We ran DFT-r2SCAN on ScZrNiSi₂ (C2/m, #12) and found that its 44 component of the elastic stiffness tensor in Voigt notation is 86.8 GPa, its 55 component of the elastic stiffness tensor in Voigt notation is 93.6 GPa, its 66 component of the elastic stiffness tensor in Voigt notation is 91.2 GPa, its 15 component of the elastic stiffness tensor in Voigt notation is 2.7 GPa, its 25 component of the elastic stiffness tensor in Voigt notation is 6.3 GPa and its 35 component of the elastic stiffness tensor in Voigt notation is 10.7 GPa.
When Ba3Cu2 (P-3m1) is calculated with DFT-r2SCAN, the 11 component of the elastic stiffness tensor in Voigt notation is 32.0 GPa, the 12 component of the elastic stiffness tensor in Voigt notation is 10.7 GPa, the 13 component of the elastic stiffness tensor in Voigt notation is 14.9 GPa, the 33 component of the elastic stiffness tensor in Voigt notation is 27.7 GPa, the 44 component of the elastic stiffness tensor in Voigt notation is 14.5 GPa and the 14 component of the elastic stiffness tensor in Voigt notation is -6.2 GPa.
We ran r2SCAN+U+rVV10 on FeSb₂F₈ (P1̄, #2) and found that its 24 component of the elastic stiffness tensor in Voigt notation is -8.9 GPa, its 25 component of the elastic stiffness tensor in Voigt notation is 2.5 GPa, its 26 component of the elastic stiffness tensor in Voigt notation is -18.3 GPa, its 34 component of the elastic stiffness tensor in Voigt notation is -19.6 GPa, its 35 component of the elastic stiffness tensor in Voigt notation is -15.1 GPa and its 36 component of the elastic stiffness tensor in Voigt notation is -9.2 GPa.
When ScZrTi (P-3m1) is calculated with DFT-r2SCAN, the 11 component of the elastic stiffness tensor in Voigt notation is 135 GPa, the 12 component of the elastic stiffness tensor in Voigt notation is 57.5 GPa, the 13 component of the elastic stiffness tensor in Voigt notation is 50.4 GPa, the 33 component of the elastic stiffness tensor in Voigt notation is 157 GPa, the 44 component of the elastic stiffness tensor in Voigt notation is 38.4 GPa and the 14 component of the elastic stiffness tensor in Voigt notation is 1.4 GPa.
When ZnBe₂Se₃ (Cc, #9) is calculated with DFT-r2SCAN, the 11 component of the elastic stiffness tensor in Voigt notation is 144 GPa, the 12 component of the elastic stiffness tensor in Voigt notation is 44.7 GPa, the 13 component of the elastic stiffness tensor in Voigt notation is 34.9 GPa, the 22 component of the elastic stiffness tensor in Voigt notation is 145 GPa, the 23 component of the elastic stiffness tensor in Voigt notation is 35.1 GPa and the 33 component of the elastic stiffness tensor in Voigt notation is 150 GPa.
We ran DFT-r2SCAN on RhGe2 (C2/m) and found that its 44 component of the elastic stiffness tensor in Voigt notation is 94.1 GPa, its 55 component of the elastic stiffness tensor in Voigt notation is 79.9 GPa, its 66 component of the elastic stiffness tensor in Voigt notation is 72.8 GPa, its 15 component of the elastic stiffness tensor in Voigt notation is -4.0 GPa, its 25 component of the elastic stiffness tensor in Voigt notation is 8.5 GPa and its 35 component of the elastic stiffness tensor in Voigt notation is 0.9 GPa.
When CsHoZnSe₃ (Cmcm, #63) is calculated with r2SCAN+rVV10, the 11 component of the elastic stiffness tensor in Voigt notation is 73.3 GPa, the 12 component of the elastic stiffness tensor in Voigt notation is 16.5 GPa, the 13 component of the elastic stiffness tensor in Voigt notation is 12.1 GPa, the 22 component of the elastic stiffness tensor in Voigt notation is 39.4 GPa, the 23 component of the elastic stiffness tensor in Voigt notation is 12.4 GPa and the 33 component of the elastic stiffness tensor in Voigt notation is 90.2 GPa.
When Li₆Nb₂O₇ (P1̄, #2) is calculated with DFT-r2SCAN, the 11 component of the elastic stiffness tensor in Voigt notation is 212 GPa, the 12 component of the elastic stiffness tensor in Voigt notation is 62.5 GPa, the 13 component of the elastic stiffness tensor in Voigt notation is 37.7 GPa, the 22 component of the elastic stiffness tensor in Voigt notation is 254 GPa, the 23 component of the elastic stiffness tensor in Voigt notation is 42.4 GPa and the 33 component of the elastic stiffness tensor in Voigt notation is 216 GPa.
We ran DFT-r2SCAN on BaTi₂O₅ (C2, #5) and found that its 11 component of the elastic stiffness tensor in Voigt notation is 252 GPa, its 12 component of the elastic stiffness tensor in Voigt notation is 98.4 GPa, its 13 component of the elastic stiffness tensor in Voigt notation is 94.2 GPa, its 22 component of the elastic stiffness tensor in Voigt notation is 229 GPa, its 23 component of the elastic stiffness tensor in Voigt notation is 98.6 GPa and its 33 component of the elastic stiffness tensor in Voigt notation is 154 GPa.
When TaVW₆ (P4/mmm, #123) is calculated with DFT-r2SCAN, the 11 component of the elastic stiffness tensor in Voigt notation is 453 GPa, the 12 component of the elastic stiffness tensor in Voigt notation is 227 GPa, the 13 component of the elastic stiffness tensor in Voigt notation is 191 GPa, the 33 component of the elastic stiffness tensor in Voigt notation is 491 GPa, the 44 component of the elastic stiffness tensor in Voigt notation is 115 GPa and the 66 component of the elastic stiffness tensor in Voigt notation is 151 GPa.
When Mg₂PSe (R3m, #160) is calculated with DFT-r2SCAN, the 11 component of the elastic stiffness tensor in Voigt notation is 133 GPa, the 12 component of the elastic stiffness tensor in Voigt notation is 50.3 GPa, the 13 component of the elastic stiffness tensor in Voigt notation is 24.5 GPa, the 33 component of the elastic stiffness tensor in Voigt notation is 143 GPa, the 44 component of the elastic stiffness tensor in Voigt notation is 28.6 GPa and the 14 component of the elastic stiffness tensor in Voigt notation is 1.2 GPa.
When RbCrI₃ (C2/c, #15) is calculated with r2SCAN+U+rVV10, the 46 component of the elastic stiffness tensor in Voigt notation is -1.6 GPa.
When SrMgN (Cmcm, #63) is calculated with r2SCAN+rVV10 (remark: elastically unstable), the 44 component of the elastic stiffness tensor in Voigt notation is 13.3 GPa, the 55 component of the elastic stiffness tensor in Voigt notation is 42.4 GPa and the 66 component of the elastic stiffness tensor in Voigt notation is -7.6 GPa.
We ran DFT-r2SCAN on Ti₅O₂ (C2/c, #15) and found that its 11 component of the elastic stiffness tensor in Voigt notation is 333 GPa, its 12 component of the elastic stiffness tensor in Voigt notation is 108 GPa, its 13 component of the elastic stiffness tensor in Voigt notation is 90.0 GPa, its 22 component of the elastic stiffness tensor in Voigt notation is 293 GPa, its 23 component of the elastic stiffness tensor in Voigt notation is 140 GPa and its 33 component of the elastic stiffness tensor in Voigt notation is 289 GPa.
We ran r2SCAN+rVV10 on C16H12CdN6O4 (C2/c) and found that its 11 component of the elastic stiffness tensor in Voigt notation is 36.4 GPa, its 12 component of the elastic stiffness tensor in Voigt notation is 20.6 GPa, its 13 component of the elastic stiffness tensor in Voigt notation is 26.0 GPa, its 22 component of the elastic stiffness tensor in Voigt notation is 18.4 GPa, its 23 component of the elastic stiffness tensor in Voigt notation is 9.4 GPa and its 33 component of the elastic stiffness tensor in Voigt notation is 50.5 GPa.
We ran DFT-r2SCAN on CuAgAl₂ (P4/mmm, #123) and found that its 11 component of the elastic stiffness tensor in Voigt notation is 155 GPa, its 12 component of the elastic stiffness tensor in Voigt notation is 101 GPa, its 13 component of the elastic stiffness tensor in Voigt notation is 89.3 GPa, its 33 component of the elastic stiffness tensor in Voigt notation is 126 GPa, its 44 component of the elastic stiffness tensor in Voigt notation is 3.3 GPa and its 66 component of the elastic stiffness tensor in Voigt notation is 53.4 GPa.
We ran r2SCAN+rVV10 on Ba₂Cu₂USe₅ (C2/m, #12) and found that its 44 component of the elastic stiffness tensor in Voigt notation is 26.3 GPa, its 55 component of the elastic stiffness tensor in Voigt notation is 30.3 GPa, its 66 component of the elastic stiffness tensor in Voigt notation is 35.4 GPa, its 15 component of the elastic stiffness tensor in Voigt notation is -0.2 GPa, its 25 component of the elastic stiffness tensor in Voigt notation is 0.5 GPa and its 35 component of the elastic stiffness tensor in Voigt notation is -5.9 GPa.
When CrAlB (Cmcm) is calculated with DFT-r2SCAN, the 11 component of the elastic stiffness tensor in Voigt notation is 386 GPa, the 12 component of the elastic stiffness tensor in Voigt notation is 133 GPa, the 13 component of the elastic stiffness tensor in Voigt notation is 113 GPa, the 22 component of the elastic stiffness tensor in Voigt notation is 294 GPa, the 23 component of the elastic stiffness tensor in Voigt notation is 128 GPa and the 33 component of the elastic stiffness tensor in Voigt notation is 441 GPa.
When LaYPd4 (Cmcm) is calculated with DFT-r2SCAN, the 44 component of the elastic stiffness tensor in Voigt notation is 37.0 GPa, the 55 component of the elastic stiffness tensor in Voigt notation is 44.9 GPa and the 66 component of the elastic stiffness tensor in Voigt notation is 27.9 GPa.
We ran DFT-r2SCAN on Y₆C₂Te₃Se (C2/m, #12) and found that its 44 component of the elastic stiffness tensor in Voigt notation is 70.5 GPa, its 55 component of the elastic stiffness tensor in Voigt notation is 46.3 GPa, its 66 component of the elastic stiffness tensor in Voigt notation is 48.0 GPa, its 15 component of the elastic stiffness tensor in Voigt notation is 1.7 GPa, its 25 component of the elastic stiffness tensor in Voigt notation is -5.4 GPa and its 35 component of the elastic stiffness tensor in Voigt notation is -1.7 GPa.
When CrTi2Te6 (P-3m1) is calculated with r2SCAN+rVV10, the 11 component of the elastic stiffness tensor in Voigt notation is 79.9 GPa, the 12 component of the elastic stiffness tensor in Voigt notation is 20.2 GPa, the 13 component of the elastic stiffness tensor in Voigt notation is 21.2 GPa, the 33 component of the elastic stiffness tensor in Voigt notation is 42.4 GPa, the 44 component of the elastic stiffness tensor in Voigt notation is 15.5 GPa and the 14 component of the elastic stiffness tensor in Voigt notation is -6.2 GPa.
We ran r2SCAN+U+rVV10 on CsMnCl3 (Pm-3m) and found that its 11 component of the elastic stiffness tensor in Voigt notation is 66.6 GPa, its 12 component of the elastic stiffness tensor in Voigt notation is 23.3 GPa and its 44 component of the elastic stiffness tensor in Voigt notation is 21.8 GPa.
When LaRhCuAl₂ (P4/nmm, #129) is calculated with DFT-r2SCAN, the 11 component of the elastic stiffness tensor in Voigt notation is 179 GPa, the 12 component of the elastic stiffness tensor in Voigt notation is 62.0 GPa, the 13 component of the elastic stiffness tensor in Voigt notation is 69.7 GPa, the 33 component of the elastic stiffness tensor in Voigt notation is 122 GPa, the 44 component of the elastic stiffness tensor in Voigt notation is 45.9 GPa and the 66 component of the elastic stiffness tensor in Voigt notation is 53.4 GPa.
We ran DFT-r2SCAN on IrAlSi (Pmn2₁, #31) and found that its 44 component of the elastic stiffness tensor in Voigt notation is 96.1 GPa, its 55 component of the elastic stiffness tensor in Voigt notation is 120 GPa and its 66 component of the elastic stiffness tensor in Voigt notation is 68.7 GPa.